Q: What does r²SCAN give for a neutral interstitial N atom (N$_{\mathrm{i}}$) in PdAu$_3$Al (C2/m) (30-atom cell)?
A: The greatest distance moved by any host atom is 0.397 Å.

Task: estimate the r²SCAN result for a neutral Pb-site vacancy (V$_{\mathrm{Pb}}$) in LiNbO3-type ZnPbO$_3$ (40-atom cell).
Answer: average outward breathing displacement of the defect's nearest neighbours 0.193 Å and greatest distance moved by any host atom 0.285 Å

Q: What does LDA give for a substitutional As impurity at the S site (As$_{\mathrm{S}}$) (site 3 of 3) in MgLa$_3$AlS$_7$ (P6$_3$) (1 in 14)?
A: The M$_{tot}$ per cell is 0.999 μ_B and the maximum site-projected spin moment is 0.632 μ_B.

Q: What does rVV10 give for a nanosheet of InAlCl$_6$ (C2) (4 layers)?
A: The cleavage energy is 0.24 J/m2.

Q: What does PET-OMat-S (machine-learned potential) give for Mo2RhCo (Pmmm)?
A: The Voigt–Reuss–Hill shear modulus is 111.7 GPa, the isotropic Young's modulus in the Voigt–Reuss–Hill (VRH) scheme is 291.6 GPa, the Voigt-Reuss-Hill Poisson ratio ν$_{VRH}$ is 0.305, the speed of sound (longitudinal, polycrystalline) is 6.136 km/s, the isotropic aggregate V$_S$ is 3.249 km/s and the Debye temperature from elastic constants is 449.9 K.

Task: estimate the HSE06 result for a substitutional Si impurity at the Sb site (Si$_{\mathrm{Sb}}$) (next to 3 Al and 1 Ga) in Ga$_6$AlAs$_5$Sb$_2$ (P1) (1 in 6) (remark: doubtful: it includes the strain energy of another functional's geometry).
Answer: substitution energy 0.95 eV

Task: estimate the r²SCAN result for the (11-20) surface of Ni3Si4 (R-3m) (3.6 Å film).
Answer: vacuum work function 4.80 eV

Task: estimate the PBEsol result for Hg4Mg8TeS7Se4 (P3m1).
Answer: atomic volume 25.4 Å³ per atom

Q: What does HSE06 give for a (110)-oriented Y$_2$PdAg surface (P4/mmm) (19.8 Å film) (remark: doubtful)?
A: The DOS within ~0.2 eV of E$_F$ is 0.578 states/eV per atom.

Task: estimate the r²SCAN result for a (101)-oriented AgCuGa$_4$ surface (P4/mmm) (6.8 Å film) (remark: doubtful: the cells may differ in a second way, such as a distortion that only some of them made, so their differences needn't come from the stated change).
Answer: surface energy 0.84 J/m2

Q: What does PBEsol give for a neutral Zn interstitial in MgCdZn2Se4 (P3m1) (32-atom cell)?
A: The theoretical energy gap between occupied and unoccupied states is 0.173 eV.

Task: estimate the r²SCAN result for a substitutional Bi impurity at the Se site (Bi$_{\mathrm{Se}}$) in SnSe (I4/mmm) (1 in 18).
Answer: theoretical energy gap between occupied and unoccupied states 0.000 eV

Task: estimate the r²SCAN result for a (110)-oriented Ta$_2$Ru$_3$IrAl$_2$ surface (P4mm) (8.7 Å film).
Answer: surface energy 2.23 J/m2

Task: estimate the HSE06 result for TaW$_6$ (I4/mmm) (remark: doubtful: it includes the strain energy of another functional's geometry).
Answer: E$_{form}$ -0.06 eV/atom

Task: estimate the DSH result for a neutral O-site vacancy (V$_{\mathrm{O}}$) (site 3 of 3) in CaMg$_3$O$_4$ (Pmmm) (32-atom cell).
Answer: theoretical energy gap between occupied and unoccupied states 4.315 eV

Task: estimate the HSE06 result for a neutral Te-site vacancy (V$_{\mathrm{Te}}$) in Ag$_2$HgSnS$_3$Te (Cm) (32-atom cell, from the pure elements).
Answer: E$_f$ 0.94 eV